{"compound": "cubic Cu4MgCd3Bi4", "space_group": "P-43m, cubic", "method": "r²SCAN", "calculated density [g/cm^3]": 8.992, "average nearest-neighbor distance ⟨dNN⟩ [Å]": 2.789, "cell parameter a [Å]": 6.448, "avg. NN distance at the Mg site (4 neighbors) [Å]": 2.802}
{"compound": "alpha-CO", "space_group": "P213", "system": "-1.2% uniaxial strain along [001]", "method": "HSE06+D3", "remark": "doubtful: the cell may not be fully relaxed", "calculated density [g/cm^3]": 1.030, "experiment": "unstrained CO (solid, P213): density 1.05 g/cm³ (corrected to 0 K)"}
{"compound": "orthorhombic WMoIr2Ni4", "space_group": "Amm2, orthorhombic", "method": "GGA-PBEsol", "calculated density [g/cm^3]": 14.83, "average nearest-neighbor distance ⟨dNN⟩ [Å]": 2.558, "cell parameter a [Å]": 4.230, "unit-cell edge length b [Å]": 5.283, "c-axis length [Å]": 9.006, "avg. NN distance at the Ni site (12 neighbors) [Å]": 2.607}
{"compound": "tetragonal NaAlSiSe4", "space_group": "I-4, tetragonal", "method": "HSE", "calculated density [g/cm^3]": 3.520, "average nearest-neighbor distance ⟨dNN⟩ [Å]": 2.389, "cell parameter a [Å]": 6.395, "c-axis length [Å]": 9.088, "avg. NN distance at the Na site (4 neighbors) [Å]": 2.924}